1. Sn3Pd2Mg8 (Cmmm), (100) face, 13.0 Å film: r2SCAN+rVV10 (remark: doubtful) electronic density of states near the Fermi level (within about 0.2 eV) 0.317 states/eV per atom
2. AlIn5 (Cmmm), (100) face, 10.1 Å film: r2SCAN+SOC (remark: doubtful) workfunction 3.87 eV
3. AgPtO2 (C2/m), Rh dopant on a Pt site (RhPt), 1 in 6: r²SCAN lattice parameter a 10.61 angstrom, length of lattice vector b 3.073 angstrom, lattice constant c 6.445 angstrom, mean distance between the dopant and its 5 nearest neighbours 2.050 angstrom, volumetric strain based on volume per atom -0.654 %
4. PtRu (R-3m): MS-PBEl electronic density of states near the Fermi level (within about 0.2 eV) 1.358 states/eV per atom, ⟨vF⟩ 4.369 10⁵ m/s
5. Fe3O4 (Amm2), Ca dopant on a Fe site (CaFe) (site 1 of 2), 1 in 18: HSE06 (remark: doubtful: it includes the strain energy of another functional's geometry) energy of substitution -3.99 eV
6. Ir3Co3Cr2 (Fmmm): r²SCAN (remark: doubtful) mean interatomic distance between cobalt and its 12 nearest neighbouring atoms 2.624 angstrom
7. Au3Pt (Pmmm), (110) face, 11.6 Å film: WC (remark: doubtful: it includes the strain energy of another functional's geometry) γ_surf 1.16 J/m^2
8. CoI3 (R-3), two-dimensional (2D) nanosheet, 3 layers: HSE06 calculated lowest direct band-gap energy E_dir 1.738 eV
9. Mo3NbSe4Te4 (P3m1), vanadium dopant on a Mo site (next to 6 Se), 1 in 9: LDA (remark: doubtful: it includes the strain energy of another functional's geometry) energy of substitution -0.06 eV
10. CuAuF6 (R-3): rVV10 (remark: doubtful: it includes the strain energy of another functional's geometry) E_form -1.27 eV atom⁻¹
11. ordered Ba0.5Sr0.5Cl2 (R-3m), (11-20) face, 5.0 Å film: PBEsol IP 6.59 eV
12. Gd2AgZn (P4/mmm), (110) surface, 10.1 Å film: r²SCAN electronic density of states near the Fermi level (within about 0.2 eV) 0.945 states/eV per atom, spin polarisation of the electronic states near the Fermi level 24.56 %, largest local spin magnetic moment μ_spin 7.431 Bohr magnetons
13. FeMoCr (Cmmm): PBEsol calculated band gap 0.00 eV
14. BiIn2Ca (P4/mmm), neutral vacancy on the Ca sublattice (VCa), 32-atom cell: r2SCAN+SOC (remark: doubtful) electronic density of states near the Fermi level (within about 0.4 eV) 0.448 states/eV per atom
15. Mn2As, (110) thin film, about 8 Å thick, with Co for the outermost Mn: PBEsol+DMFT maximum long-time d-shell magnetic moment in the paramagnetic phase 2.297 Bohr magnetons, max. d-shell μ_inst 2.875 Bohr magnetons
16. Ga2V2Nb, (001) thin film, about 10 Å thick ({110} on the underlying tetragonal axes), with Ta for the outermost V: HSE12s (remark: doubtful: the cells may be in different spin or electronic states, so their differences needn't come from the stated change) workfunction 3.61 eV
17. PbMgSe2 (R3m), (11-20) face, 6.0 Å film: sX-LDA calculated band gap 2.00 eV
18. SrMg3Cu (P21/m): r²SCAN E_form -0.03 eV atom⁻¹
19. GaAuPd2Sc4 (R-3m): HSE06 electronic density of states near the Fermi level (within about 0.4 eV) 0.495 states/eV per atom
20. SnRh3 (Pm-3m), (111) face, 4.5 Å film: WC electronic density of states near the Fermi level (within about 0.2 eV) 1.338 states/eV per atom
21. Ru2NdCP (Cmcm): PBEsol volume per atom 14.7 Å³ per atom
22. Ti4HfN4 (I4/m), neutral interstitial Ti (Ti_i), 36-atom cell, from the pure elements: WC (remark: doubtful: it includes the strain energy of another functional's geometry) defect formation energy 6.43 eV
23. PtCo4Fe (P6/mmm), (10-10) face, 10.4 Å film: r²SCAN electronic density of states near the Fermi level (within about 0.2 eV) 0.731 states/eV per atom, spin polarisation of the electronic states near the Fermi level -62.60 %, largest local spin magnetic moment μ_spin 3.100 Bohr magnetons
24. ordered ZrS1.5Se0.5 (Pmn2_1), two-dimensional (2D) nanosheet, 1 layer: HSE06+D3 calculated band gap 1.61 eV